Computed values

At the HSE06 level, Sn2Cd2Se3Te (space group Pm) shows a formation energy of -0.41 eV per atom.

According to LDA, CuAlSeTe (space group I212121) has a formation energy of -0.46 eV per atom.

According to SevenNet-l3i5 (machine-learned potential), trigonal TaMo2SiC4 (space group P3m1) (remark: doubtful: it relaxed to a cell whose proportions differ from the given one's by over 8%) has a formation energy of 0.15 eV per atom.

At the SevenNet-l3i5 (machine-learned potential) level, Sc2S (space group P63mc) shows a formation energy of -1.20 eV per atom.

According to LDA, CaMg2P2O8 (space group P-3) (remark: doubtful: it includes the strain energy of another functional's geometry) has a formation energy of -3.04 eV per atom.

According to r2SCAN, ZrVCr4 (space group F-43m) has a formation energy of 0.23 eV per atom.

At the LDA level, rhombohedral CdPbTe2 (space group R-3m) shows a formation energy of -0.29 eV per atom.

At the BEEF-vdW level, Heusler TiFe2Ge shows a formation energy of -0.46 eV per atom.

According to r2SCAN, tetragonal LaMn2AlGaGe (space group P4mm) (remark: doubtful: it relaxed to a cell whose proportions differ from the given one's by over 8%) has a formation energy of -0.28 eV per atom.

According to PET-OMat-S (machine-learned potential), YTiBr6 (space group R3) (remark: doubtful: it includes the strain energy of another functional's geometry) has a formation energy of -1.70 eV per atom.

At the PET-OMAD-S (machine-learned potential) level, tetragonal Hg5SeTe4 (space group I-4) shows a formation energy of -0.15 eV per atom.

At the HSE06 level, Au4In7Pd (space group P-43m) shows a formation energy of -0.24 eV per atom.

According to OFR2, Mg4VPAs6 (space group Cm) (remark: doubtful: it includes the strain energy of another functional's geometry) has a formation energy of -0.26 eV per atom.

According to LDA, GeSi5 (space group I-4m2) (remark: doubtful: it includes the strain energy of another functional's geometry) has a formation energy of 0.01 eV per atom.

According to SOGGA11, ScAlCO (space group R-3m) has a formation energy of -1.70 eV per atom.

At the MS-PBEl level, trigonal ZrVInC (space group P-3m1) (remark: doubtful: it includes the strain energy of another functional's geometry) shows a formation energy of -0.53 eV per atom.

At the PBEsol level, rhombohedral In3Al2PSb4 (space group R3m) shows a formation energy of -0.11 eV per atom.

According to PBEsol, cubic Na3AgI3Br (space group Pm-3m) has a formation energy of -1.18 eV per atom.

At the vdW-DF-cx level, HfMo2PtS8 (space group C2/m) (remark: doubtful: it includes the strain energy of another functional's geometry) shows a formation energy of -0.80 eV per atom.

At the r2SCAN+SOC level, rhombohedral W3TeSe8 (space group R-3m) (remark: doubtful: it includes the strain energy of another functional's geometry) shows a formation energy of -0.06 eV per atom.

According to RPA@r2SCAN, TiAuIn2 (space group P4/mmm) has a formation energy of -0.27 eV per atom.

According to PBEsol, tetragonal AgBO2 (space group I-42d) has a formation energy of -1.45 eV per atom.

According to PBEsol, rhombohedral Sc2AsPO6 (space group R3m) has a formation energy of -2.51 eV per atom.

According to SevenNet-0+D3(BJ) (machine-learned potential), monoclinic Bi3SbSSeTe4 (space group Cm) has a formation energy of -0.26 eV per atom.